* RhCo (I41/amd), (110) surface, 9.0 Å film: EV93 work function 3.86 eV
* Sc3AsTe (P21/m), (010) surface, 7.9 Å film: DFT (r2SCAN) work function 3.53 eV
* (100) Ga₃V surface (I4/mmm), 5.5 Å thin film: DFT (PBEsol) work function 4.50 eV
* (100) Al₃CuRu₂ surface (P4/nmm), 8.5 Å thin film: DFT (r2SCAN) work function 4.89 eV
* (010) GaZn₂LaGe surface (Imm2), 8.6 Å thin film: DFT (PBEsol) work function 3.94 eV
* Zr2VCo3 (P63/mmc), (10-10) surface, 8.7 Å film: DFT (r2SCAN) work function 3.59 eV
* Zr6C5 (C2/m), (110) surface, 9.5 Å film: DFT (PBEsol) work function 2.62 eV
* (001) AlRhHf surface (Pnma), 11.2 Å thin film: vdW-DF3-opt1 work function 4.11 eV
* (100) Sn₂InMg₇ surface (I4/mmm), 9.6 Å thin film: DFT (r2SCAN) work function 3.61 eV
* PdZr₆Se₂, thin (101̄0)-oriented layer, thickness ≈ 13 Å, indices referred to the ordered cell: DFT (LDA) work function 3.12 eV
* TaMoSe4 (Pm), sheet, 1 layer: optPBE-vdW work function 5.64 eV
* AlAg₂Mn₂S₆, thin (010)-oriented layer, approximately 10 Å thick, indexed in the ordered unit cell, with Te on the outermost S sites: WC work function 4.78 eV